At the r2SCAN+rVV10 level, dolomite-type MgCd(CO3)2 [R-3] shows an enthalpy of formation of -1.91 eV atom⁻¹. According to DFT-r2SCAN, Ca2AgZn3 [Cm, no. 8] has an enthalpy of formation of -0.31 eV atom⁻¹. At the r2SCAN+U level, Fe13Ti7O30 [P1, no. 1] shows an enthalpy of formation of -2.31 eV atom⁻¹. At the DFT-r2SCAN level, ZrO2 [P6_222, no. 180] (non-spin-polarized) shows an enthalpy of formation of -3.34 eV atom⁻¹. In the lab, ZrO2 (phase not stated) shows a formation enthalpy of -258.2 kcal/mol (298 K). According to DFT-PBEsol, Zr5CrSb2 [I4/mcm, no. 140] has an enthalpy of formation of -0.52 eV atom⁻¹. At the HSE06+D3 level, PtPS [Pbcn] shows an enthalpy of formation of -0.65 eV atom⁻¹. According to r2SCAN+rVV10, BaLa2ZnO5 [I4/mcm, no. 140] has an enthalpy of formation of -3.13 eV atom⁻¹. According to DFT-r2SCAN, Cu24FeSn4W3S32 [I-42m, no. 121] has an enthalpy of formation of -0.43 eV atom⁻¹. At the DFT-r2SCAN level, Hf4GaN2 [P6_3/mmc, no. 194] shows an enthalpy of formation of -1.29 eV atom⁻¹. According to DFT (LDA), Ti6Ni16Ge7 [Fm-3m, no. 225] has an enthalpy of formation of -0.56 eV atom⁻¹. At the DFT-r2SCAN level, Sc4Ga2O9 [P21/c] shows an enthalpy of formation of -3.18 eV atom⁻¹. According to DFT-r2SCAN, CaLaGa [P63/mmc] has an enthalpy of formation of -0.52 eV atom⁻¹. At the DFT-r2SCAN level, TcAg8Ge7Si8P24 [Cm] shows an enthalpy of formation of -0.09 eV atom⁻¹. At the DFT-r2SCAN level, Mo54C [P-4m2, no. 115] (non-spin-polarized) shows an enthalpy of formation of 0.05 eV atom⁻¹. At the r2SCAN+U+rVV10 level, Bi3Ni4ScO12 [P1, no. 1] shows an enthalpy of formation of -1.49 eV atom⁻¹. According to r2SCAN+rVV10, Y2IrGa3 [Cm, no. 8] has an enthalpy of formation of -0.83 eV atom⁻¹. According to DFT-r2SCAN, L12 NbRu3 has an enthalpy of formation of -0.15 eV atom⁻¹. At the DFT-r2SCAN level, LaNi2Ga5 [Immm] shows an enthalpy of formation of -0.56 eV atom⁻¹. At the DFT-r2SCAN level, Cu2SnSe2S [Cmc2_1, no. 36] shows an enthalpy of formation of -0.35 eV atom⁻¹. According to HSEsol, Cs7TlPd4I24 [I-42m] has an enthalpy of formation of -0.85 eV atom⁻¹. According to r2SCAN+rVV10, Th3Pt4Zn4 [Immm, no. 71] has an enthalpy of formation of -0.95 eV atom⁻¹. At the r2SCAN+U level, Li3MnCr2O6 [P-1, no. 2] shows an enthalpy of formation of -2.32 eV atom⁻¹. According to r2SCAN+rVV10, Pb3(BO3)2 [C2/m, no. 12] has an enthalpy of formation of -1.91 eV atom⁻¹. At the r2SCAN+rVV10 level, YAg3Te3 [R-3, no. 148] shows an enthalpy of formation of -0.64 eV atom⁻¹.